First-principles data

LDA gives FeCoSn2 (No. 191) a total magnetic moment per atom of 0.40 μB per atom.
r2SCAN gives the (0001) hexagonal WSi2 surface (11.0 Å thick film) an electron work function of 4.22 eV. Experimentally, WSi2 (I4/mmm) has a work function of 4.7 eV (300 K).
PBEsol predicts that the (110) cubic GaN surface (11.1 Å thick film) has an ionisation energy of 5.81 eV. In experiments on GaN (P63mc), the ionisation energy is 7.5 eV (p-type; sum of electron affinity and band gap).
PBE+D3 gives Cl substituting for O (site 4 of 4) in Mg4Zn3O7 (C2/m) (1 in 21) (remark: doubtful: it includes the strain energy of another functional's geometry) a ΔE_sub of 4.80 eV.
HSE03 predicts that ordered WSe1.5Te0.5 (No. 156) has a computed largest energy gap near the Fermi level of 1.045 eV and a computed E_LUMO − E_HOMO of 1.045 eV.
rVV10 predicts that a two-dimensional structure of NbSnSeS3 (No. 6) (1 monolayer) has a DOS at the Fermi level of 0.447 states/eV per atom.
PBE predicts that neutral C_N in Nb3CN2 (No. 155) (24 atoms per supercell) has a D(E) averaged from about 0.4 eV below to about 0.4 eV above E_F of 0.439 states/eV per atom.
revPBE predicts that a two-dimensional structure of NbSn2Se6 has a D(E) averaged from about 0.4 eV below to about 0.4 eV above E_F of 0.305 states/eV per atom.
r2SCAN predicts that neutral v_Te (6-fold site) in a sheet of GeIn2Te4 (28 atoms per supercell) (remark: doubtful: the cell's symmetry or starting geometry may have kept it from a lower structure) has an average outward displacement of the defect's nearest neighbors of 0.135 angstrom and a largest displacement of a host atom of 0.303 angstrom.
MACE-MPA-0 (machine-learned potential) gives the (11-20) surface of TaNbC2 (P-6m2) (6.2 Å film) a surface energy γ of 2.70 J/m².
r2SCAN predicts that neutral v_Mg (site 2 of 2) in ordered Cd0.25Mg0.5Zn0.25O (No. 6) (32 atoms per supercell) has an average outward displacement of the defect's nearest neighbors of 0.194 angstrom and a largest displacement of a host atom of 0.463 angstrom.
PBE+D3(BJ) gives In3GaS4 (Cm) a mean atomic volume of 25.0 Å3/atom.